{"formula": "orthorhombic AgPdPt₂O₆", "sg": "Cmmm, #65", "xc": "r2SCAN", "cell volume per atom [Å^3/atom]": 11.7}
{"formula": "monoclinic KTlBeF₆", "sg": "P2₁/m, #11", "xc": "r2SCAN", "cell volume per atom [Å^3/atom]": 12.8}
{"formula": "hexagonal Sc₃Ni₂PdSn₃", "sg": "P6̄2m, #189", "xc": "r2SCAN", "cell volume per atom [Å^3/atom]": 18.3}
{"formula": "monoclinic TlPu₂F₈", "sg": "C2/m, #12", "xc": "r2SCAN", "cell volume per atom [Å^3/atom]": 15.7}
{"formula": "trigonal Ca₂Ga₂Se₂S₃", "sg": "P3̄m1, #164", "xc": "r²SCAN+rVV10", "cell volume per atom [Å^3/atom]": 24.0}
{"formula": "RbLiPa2S5", "sg": "I4/mcm", "xc": "r2SCAN", "cell volume per atom [Å^3/atom]": 23.1}
{"formula": "monoclinic Tl₂Bi₂US₆", "sg": "C2/m, #12", "xc": "r²SCAN+rVV10", "cell volume per atom [Å^3/atom]": 28.8}
{"formula": "orthorhombic ZrCuZn", "sg": "Immm, #71", "xc": "r2SCAN", "cell volume per atom [Å^3/atom]": 15.8}
{"formula": "tetragonal La₂Ag₄InSn₃", "sg": "P4̄m2, #115", "xc": "r2SCAN", "cell volume per atom [Å^3/atom]": 24.5}
{"formula": "Sr3LaMn2W2O12", "sg": "P21", "xc": "r²SCAN+U", "cell volume per atom [Å^3/atom]": 13.1}
{"formula": "tetragonal Nb₅Mo₄Mn", "sg": "P4/mmm, #123", "xc": "r2SCAN", "cell volume per atom [Å^3/atom]": 16.5}
{"formula": "trigonal RbTlOsF₆", "sg": "P312, #149", "xc": "r2SCAN", "cell volume per atom [Å^3/atom]": 20.7}
{"formula": "Rb2CdI2Cl2", "sg": "Ama2", "xc": "r²SCAN+rVV10", "cell volume per atom [Å^3/atom]": 37.5}
{"formula": "tetragonal VRhPdCu", "sg": "P4mm, #99", "xc": "r2SCAN", "cell volume per atom [Å^3/atom]": 13.5}
{"formula": "orthorhombic Ti₂MnRh₃", "sg": "Cmmm, #65", "xc": "r2SCAN", "cell volume per atom [Å^3/atom]": 14.5}
{"formula": "VFeZn", "sg": "P3m1", "xc": "r2SCAN", "cell volume per atom [Å^3/atom]": 12.7}